formula & space group & system & functional & remark & result \\
\hline
wurtzite indium monophosphide & - & As substituting for P (AsP), sublattice concentration 1/18 & r²SCAN+SOC & doubtful: it includes the strain energy of another functional's geometry & substitution energy 0.01 eV \\
Ni$_3$CoFe & I4mm & - & MEAM (force field) & without LO-TO splitting & top optical phonon 308 cm-1 \\
ZnSc$_2$O$_4$ & R3m & F substituting for O (FO) (site 2 of 4), sublattice concentration 1/16 & r2SCAN & - & lattice constant a 6.239 Å; lattice constant c 14.95 Å; mean distance from the doped site to its 4 nearest neighbours 2.231 Å; change in volume per atom 1.264 % \\
In$_6$P$_2$As$_3$Sb & P1 & neutral missing P atom (VP) (site 2 of 2), pure-element reservoirs, 24-atom supercell & r2SCAN & - & defect formation energy 2.54 eV \\
ordered PtSe$_{1.5}$S$_{0.5}$ & P2/m & - & TM & doubtful: it includes the strain energy of another functional's geometry & energy of mixing from PtS2 and PtSe2 in the R-3m structure 4.144 meV/atom \\
Ti2TaAl9 & C2/m & - & EAM (force field) & - & volume 16.8 Å³/atom \\
CuAuRh$_2$Sc$_4$ (10$\bar{1}$0) & R$\bar{3}$m & t$_{film}$ = 5.3 Å & r2SCAN & - & surface energy 1.53 J/m2 \\
pyrochlore calcium pyrotantalate & - & S substituting for O (SO) (next to 2 Ta), sublattice concentration 1/28 & HSE06 & - & calculated widest gap near the Fermi level 3.217 eV; calculated gap between filled and empty levels 3.217 eV \\
Sn$_2$NbS$_6$ & - & atomically thin sheet & HSE06 & - & work function 6.12 eV \\
Bi$_5$Ba$_8$Te & I$\bar{4}$ & - & PBEsol & - & density of states within about 0.4 eV of the Fermi level 0.681 states/eV per atom \\
Al$_3$Cu$_2$Co & P3m1 & - & vdW-DF-cx & doubtful: it includes the strain energy of another functional's geometry & energy of formation -0.10 eV/atom \\
TaScN$_2$ & P6$_3$/mmc & - & PBEsol & - & energy of formation -1.86 eV/atom \\
Cu$_5$Au$_4$Ni (110) & P4/mmm & t$_{film}$ = 8.2 Å & AM05 & doubtful & density of states within about 0.2 eV of the Fermi level 0.413 states/eV per atom \\
zinc-blende aluminium arsenide & - & Cl substituting for As (ClAs), sublattice concentration 1/27 & PBEsol & doubtful & substitution energy 1.53 eV \\
ZnCu$_4$La$_5$ (101) & P4/mmm & t$_{film}$ = 7.1 Å & PBEsol & - & calculated band gap 0.00 eV \\
Al$_6$Ni$_2$Pt$_3$Co & C2/m & Ga substituting for Al (GaAl) (next to 2 Co, 2 Ni and 4 Pt), sublattice concentration 1/12 & HSE06 & not the ground state & density of states within about 0.4 eV of the Fermi level 0.243 states/eV per atom; spin polarisation near the Fermi level -1.59 %; net spin moment of the cell 3.587 μB; largest spin moment on one atom 1.743 μB \\
Hf$_3$Se$_2$ & I4/mmm & atomically thin sheet, number of layers: 3 & r²SCAN+rVV10 & doubtful & work function 3.94 eV \\
TiSnS4 & P21/c & (001) surface, 6.1 Å film & PBEsol & - & surface energy -0.11 J/m2 \\
PdNbSi (010) & Pnma & t$_{film}$ = 7.5 Å & HSE12s & - & work function 4.33 eV \\
In$_4$PdPt$_2$ & - & slab cut parallel to the (10$\bar{1}$1) plane, about 7 Å thick, orientation given in the ordered crystal's axes, with magnesium in place of the outermost indium & HSE06 & - & work function 3.67 eV \\
Sn2Ge5Si5 & P-4m2 & neutral Cu interstitial, 48-atom cell, from the pure elements & PBEsol & - & defect formation energy 1.25 eV \\
LaYZn2In2 & P-3m1 & (11-20) surface, 4.6 Å film & r²SCAN+rVV10+SOC & - & density of states within about 0.2 eV of the Fermi level 0.841 states/eV per atom \\
niobium hemicarbide (Nb$_2$C) & P$\bar{3}$m1 & Ag substituting for Nb (AgNb), sublattice concentration 1/18 & PET-OMAD-S (machine-learned potential) & - & substitution energy 3.02 eV \\
CoKRb$_2$H$_6$ & Fm$\bar{3}$m & neutral H self-interstitial (H$_{i}$), supercell of 40 atoms & HSE06 & - & calculated widest gap near the Fermi level 3.761 eV; calculated gap between filled and empty levels 0.000 eV \\
CuTiB & Cmcm & C substituting for B (CB), sublattice concentration 1/10 & PBEsol & - & density of states within about 0.4 eV of the Fermi level 0.295 states/eV per atom \\
Ti3PtSi4 & Pm & neutral Ti-on-Pt antisite, 32-atom cell & HSE06 & - & density of states within about 0.4 eV of the Fermi level 0.405 states/eV per atom \\
CoCr$_3$Te$_8$ & C2/m & - & r2SCAN & - & net moment 0.66 μB/atom \\
CdI2-type hafnium(IV) sulfide & - & Re substituting for Hf (ReHf), sublattice concentration 1/9 & rVV10 & - & net spin moment of the cell 3 μB; largest spin moment on one atom 1.751 μB \\
Hf$_3$S$_5$Te & P3m1 & As substituting for S (AsS) (site 3 of 5), sublattice concentration 1/20 & rVV10 & - & substitution energy 2.57 eV \\
AlCuZr (10$\bar{1}$0) & P$\bar{6}$2m & t$_{film}$ = 5.7 Å & HSE06 & - & calculated band gap 0.00 eV \\
FeYF$_6$ (001) & Fm$\bar{3}$m & t$_{film}$ = 8.2 Å & HSE06 & doubtful: it includes the strain energy of another functional's geometry & surface energy 0.55 J/m2 \\
In$_2$NP & Cm & neutral missing In atom (VIn) (site 1 of 6), pure-element reservoirs, 36-atom supercell & WC & doubtful: it includes the strain energy of another functional's geometry & defect formation energy 2.98 eV \\